Simulation summary

hybrid DFT (HSE06) predicts that Fe2Au5Si [#55] (remark: not the ground state) has a net moment of 0.87 μB per atom.
DFT (PBEsol) gives ReRh5Ni2 [#139] a net moment of 0.08 μB per atom.
MS0 predicts that W3VSe8 [#187] has a net moment of 0.08 μB per atom.
In experiments on Mn3Ge (D0_22, I4/mmm) at ambient pressure, the saturation moment per atom is 0.23 μB (298 K, composition Mn3.4Ge). r²SCAN+SOC predicts that Mn3Ge [#194] (under 16 GPa) has a net moment of 1.26 μB per atom.
DFT (PBEsol) gives Rh5PtNi4 [P3m1] (-3.6% uniaxial strain along [0001]) (remark: doubtful) a net moment of 0.05 μB per atom.
optB86b-vdW+U+SOC predicts that SmFe2C2 [#139] has a net moment of 1.06 μB per atom.
PBE+U predicts that K2LiNiF6 [#225] has a net moment of 0.00 μB per atom.
BEEF-vdW gives Fe4Co3Pd [#139] a net moment of 2.04 μB per atom.
DFT (r2SCAN) predicts that Mn8Ru3Pd [#123] (remark: doubtful: it relaxed to a cell whose proportions differ from the given one's by over 8%) has a net moment of 2.28 μB per atom.
PBEsol+SOC gives Mn2Co3Zn [#164] a net moment of 1.20 μB per atom.
MS-PBEl predicts that Mn2FePtPd2 [#99] (+3% [110] uniaxial strain) (remark: not the ground state) has a net moment of 2.13 μB per atom.
hybrid DFT (HSE06) predicts that Mn3Co3Pt2Ni2 [#99] (remark: doubtful: the cell isn't fully relaxed) has a net moment of 2.13 μB per atom.